Q: What does harmonic transition-state theory on r2SCAN+rVV10//rev-vdW-DF2 give for the surface step Rh(CH$_3$C(O)CHC(CH$_2$)O)(acac)2* → Rh(acac)2* + CH$_3$C(O)CHC(CH$_2$)O* on the Rh(100) surface (acac: acetylacetonate) (remark: the same calculation in rev-vdW-DF2 missed its lab check on barriers; close to its periodic image, so may depend on the cell's size; the barrier may be too low, as DFT didn't follow the whole path)?
A: The log10 of the forward rate constant in s⁻¹ (200 °C) is 2.5, the log10 of the forward rate constant in s⁻¹ (300 °C) is 4.3, the log10 of the forward rate constant in s⁻¹ (400 °C) is 5.6 and the log10 of the backward rate constant in s⁻¹ (300 °C, per site at unit coverages) is 1.3.

Task: estimate the harmonic transition-state theory on r2SCAN+rVV10//rev-vdW-DF2 result for chd(ads) → cyclo[CH$_2$CHCHCHCHCH](ads) + H(ads) on PF$_3$-precovered Ru(0001) (2.9 PF$_3$ per nm²) (1.02 nm² cell, chd: 1,3-cyclohexadiene) (remark: the same calculation in rev-vdW-DF2 missed its lab check on clean surfaces' barriers; may be too fast, as any rise to the separated fragments isn't counted).
Answer: log10 of the forward rate constant in s⁻¹ (200 °C) 13.0, log10 of the forward rate constant in s⁻¹ (300 °C) 13.1 and log10 of the forward rate constant in s⁻¹ (400 °C) 13.1

Q: What does harmonic transition-state theory on rev-vdW-DF2 give for the N$_2$H$_4$* → 2 NH$_2$* step on Mo(110) bearing an adlayer of 7.1 CO/nm² (A = 1.12 nm²) (remark: this method missed its lab check on clean surfaces' barriers)?
A: The log10 of the forward rate constant in s⁻¹ (200 °C) is 7.5, the log10 of the forward rate constant in s⁻¹ (300 °C) is 8.6, the log10 of the forward rate constant in s⁻¹ (400 °C) is 9.3 and the log10 of the backward rate constant in s⁻¹ (300 °C, per site at unit coverages) is -10.6.

Task: estimate the harmonic transition-state theory on optB88-vdW//rev-vdW-DF2 result for the reaction Ir(EtCp)(chd)* → Ir(cyclo[C(CHCH3)CHCHCHCH])(chd)* + H* on Ir(211) precovered with 7.7 O per nm² (1.82 nm² cell, chd: 1,3-cyclohexadiene) (remark: the same calculation in rev-vdW-DF2 missed its lab check on clean surfaces' barriers; an adsorbate's ring lies on the surface, and has nearly left its metal; DFT didn't follow the whole path; may be too fast, as any rise to the separated fragments isn't counted).
Answer: log10 of the forward rate constant in s⁻¹ (200 °C) 4.7, log10 of the forward rate constant in s⁻¹ (300 °C) 6.2 and log10 of the forward rate constant in s⁻¹ (400 °C) 7.2